r²SCAN run on Li2RhCu (R-3m, #166) finished: theoretical density = 5.78 g cm⁻³, E_coh = 3.19 eV per atom, electronic DOS g(E_F) = 0.403 per eV per atom
r²SCAN+rVV10 run on beryllium azide (Be(N3)2) (P-4m2, #115) finished: average volume per atom = 11.6 Å³/atom